Calculations on the lutetium telluride LuTe (space group P4/nmm) with OFR2 yield a density of states within about 0.2 eV of the Fermi level of 0.501 states/eV per atom and a mean Fermi velocity of 5.206 10⁵ m/s.
With DFT-LDA, we obtain for CdCu2SSnTe3 (space group Cm) (at a pressure of 1 GPa) a density of states within about 0.2 eV of the Fermi level of 0.065 states/eV per atom.
Calculations on Ag2AuIn intermetallic (space group R3m) (at the lattice parameters of Ag2ZnIn) with PBEsol+D3 yield a density of states within about 0.2 eV of the Fermi level of 0.324 states/eV per atom.
Calculations on ScTiAg8 intermetallic (space group P4/m) with DFT (PBEsol) yield a density of states within about 0.2 eV of the Fermi level of 0.287 states/eV per atom, a shear modulus (Hill average) of 47.98 GPa, a Young's modulus (Hill average) of 127.2 GPa, an elastic constant C11 of 165.4 GPa, an elastic constant C12 of 89.90 GPa and an elastic constant C13 of 108.3 GPa.
With HSE06 hybrid DFT, we obtain for SrPt4In intermetallic (space group F-43m) a density of states within about 0.2 eV of the Fermi level of 0.287 states/eV per atom.
With r2SCAN meta-GGA, we obtain for Pt2AuZn intermetallic (space group Pmm2) (at the lattice parameters of Pt2CuZn) a density of states within about 0.2 eV of the Fermi level of 0.371 states/eV per atom, a mean Fermi velocity of 6.979 10⁵ m/s, a Drude plasma energy (mean over directions) of 6.251 eV and a resistivity times mean free path, ρλ (mean over directions) of 10.17 10⁻¹⁶ Ω m².
Calculations on Pd3In intermetallic (space group Pm-3m) with DFT-LDA yield a density of states within about 0.2 eV of the Fermi level of 0.809 states/eV per atom and a mean Fermi velocity of 3.594 10⁵ m/s.
Calculations on HgMn3S2Te2 (space group R3m) with DFT (PBEsol) (remark: not the ground state) yield a density of states within about 0.2 eV of the Fermi level of 0.467 states/eV per atom, a spin polarisation near the Fermi level of -47.21 % and a largest spin moment on one atom of 4.282 μB.
Calculations on Ni2Au (space group I4/mmm) with HSE06 hybrid DFT (remark: doubtful: it relaxed to a cell whose proportions differ from the given one's by over 8%) yield a density of states within about 0.2 eV of the Fermi level of 0.407 states/eV per atom, a spin polarisation near the Fermi level of -55.51 % and a largest spin moment on one atom of 0.992 μB.
With DFT-LDA, we obtain for LuCoIn5 intermetallic (space group P4/mmm) a density of states within about 0.2 eV of the Fermi level of 0.385 states/eV per atom.
Calculations on ZrGaAl intermetallic (space group Pmma) with r2SCAN meta-GGA yield a density of states within about 0.2 eV of the Fermi level of 0.312 states/eV per atom.
With r2SCAN meta-GGA, we obtain for LaPdCu4 (space group Cmmm) a density of states within about 0.2 eV of the Fermi level of 0.468 states/eV per atom.
With DFT-LDA, we obtain for As2In5PSb2 (space group C2/m) (strained +4.5% in shear between [001] and [010]) a density of states within about 0.2 eV of the Fermi level of 0.521 states/eV per atom.
With DFT (PBEsol), we obtain for HfNb2Mo (space group P4/mmm) (+1.5% shear strain between [001] and [100]) a density of states within about 0.2 eV of the Fermi level of 1.198 states/eV per atom, a mean Fermi velocity of 4.267 10⁵ m/s, an energy relative to the unstrained cell of 0.501 meV/atom and a shear stress of 0.555 GPa.
With OFR2, we obtain for Ti4WIr3 (space group I4/mmm) a density of states within about 0.2 eV of the Fermi level of 0.545 states/eV per atom.
With DFT (PBEsol), we obtain for Ta4AlGa (space group I422) a density of states within about 0.2 eV of the Fermi level of 0.543 states/eV per atom, a shear modulus (Hill average) of 120.1 GPa, a Young's modulus (Hill average) of 299.5 GPa, an elastic constant C11 of 316.0 GPa, an elastic constant C12 of 155.2 GPa and an elastic constant C13 of 118.9 GPa.